First-principles data

| formula | case | functional | d_min(O–Rh), adsorbate O to surface Rh [angstrom] | d_min(C–Rh), adsorbate C to surface Rh [angstrom] | length of the longest O-C bond within the adsorbed species [angstrom] | d(O–H) in the adsorbate [angstrom] |
|---|---|---|---|---|---|---|
| COOH adsorbed on Rh(111) precovered with 2.5 Me-amd per nm² | 1.57 nm² cell, Me-amd: N,N'-dimethylacetamidinate | rev-vdW-DF2 | 2.20 | 1.97 | 1.34 | 1.00 |